Calculated properties

CsBeAlTe2Se (space group C2221)
functional: r2SCAN+rVV10
shear modulus of elasticity: 10 GPa
Young's modulus E: 25 GPa

Ba2CoSbO6 (space group C2/m)
functional: r2SCAN+U
shear modulus of elasticity: 52 GPa
Young's modulus E: 137 GPa

ScAu2Zn (space group Fm-3m)
functional: r2SCAN
shear modulus of elasticity: 22 GPa
Young's modulus E: 63 GPa

scheelite-type ScVO4 (space group I41/a)
functional: r2SCAN
shear modulus of elasticity: 52 GPa
Young's modulus E: 142 GPa

PbAl2Si2O8 (space group P-3)
functional: r2SCAN
shear modulus of elasticity: 42 GPa
Young's modulus E: 111 GPa

Nb4WSi3 (space group I4/mcm)
functional: r2SCAN
shear modulus of elasticity: 130 GPa
Young's modulus E: 326 GPa

SnSb2 (space group P-3m1)
functional: r2SCAN+rVV10
shear modulus of elasticity: 28 GPa
Young's modulus E: 68 GPa

SrCa(CO3)2 (space group Pmc21)
functional: r2SCAN
shear modulus of elasticity: 31 GPa
Young's modulus E: 81 GPa

WNi6Sb (space group P-3m1)
functional: r2SCAN
shear modulus of elasticity: 78 GPa
Young's modulus E: 208 GPa

CoBe4Al (space group F-43m)
functional: r2SCAN
shear modulus of elasticity: 176 GPa
Young's modulus E: 386 GPa

Hf2CoBi (space group P4/nmm)
functional: r2SCAN
shear modulus of elasticity: 24 GPa
Young's modulus E: 60 GPa

Nb2AuSi2Sb2 (space group P-4m2)
functional: r2SCAN
shear modulus of elasticity: 23 GPa
Young's modulus E: 65 GPa

CuAl2O4H (space group R-3m)
functional: r2SCAN+U
shear modulus of elasticity: 85 GPa
Young's modulus E: 222 GPa

Li3Al2SbTe2Br2 (space group I-4m2)
functional: r2SCAN+rVV10
shear modulus of elasticity: 14 GPa
Young's modulus E: 36 GPa

ZnSnN2 (space group P-4m2)
functional: r2SCAN
shear modulus of elasticity: 71 GPa
Young's modulus E: 185 GPa

NbW2B (space group Pmmn)
functional: r2SCAN
shear modulus of elasticity: 177 GPa
Young's modulus E: 444 GPa